DFT results

Formula, Space group, System, Functional, Remark, Isotropic hyperfine parameter a for ¹⁷O [MHz], "Oxygen-17 anisotropic hyperfine constant b, defined by A∥ = a + 2b [MHz]", eQV_zz/h at the ¹⁷O nucleus [MHz], ∫(ρ↑ − ρ↓) dV over the atom's Voronoi cell [electrons]
polar orthorhombic hafnia, "Pca21, orthorhombic", "hafnium–oxygen divacancy (V_Hf–V_O), charge -1, spin 1/2, on the O site with 3 Hf at a mean 2.10 Å, about C1 symmetry, nucleus: O with 3 Hf at 2.08 to 2.71 Å and 1 O at 2.22 Å, with the most spin", DD-PBE0 on HSE06 geometries, this charge is never the stable one; the electron may be partly the host's own, -39.9, -107, -11.0, 0.682